Calculated properties

Formula & Space group & System & Theory & Result & measured \\
\hline
NaLi5MgTe4 & Cmcm & - & r2SCAN+rVV10 & cell volume per atom 26.5 Å³/atom & - \\
Ni3ZnN & Pm-3m & (100) surface, slab: large & the study of adsorption in BEEF-vdW (on RPBE's structures) & standard deviation of the hydrogen adsorption energy over the BEEF-vdW ensemble 0.23 eV & - \\
Sr2AlVO6 & Fm-3m & - & evGW0 from r2SCAN & minimum direct band gap (evGW0) 3.26 eV & - \\
La2HgO2Te2 (114) & P42/nmc & - & DFT (r2SCAN) & surface energy per unit area 0.56 J m⁻² & - \\
PmTa26C27 & P-3m1 & - & DFT (r2SCAN) & ΔHf -0.65 eV atom⁻¹ & - \\
Lu4Hf6Ga2N5 & C2/m & - & DFT-PBEsol & modulus of elasticity in shear 105 GPa; tensile modulus 258 GPa & - \\
baddeleyite-type TiO2 & P21/c & (111) surface & DFT (r2SCAN) & surface energy per unit area 1.11 J m⁻² & TiO2 (rutile, P42/mnm): mean surface energy 2.2 J/m² (calorimetry) \\
CsSc3Ru2Sn & P4/nmm & - & DFT (r2SCAN) & ρ 5.57 g/cc; energy relative to competing phases 82 meV atom⁻¹; E_coh 4.57 eV atom⁻¹; DOS at the Fermi level 0.53 per eV per atom & - \\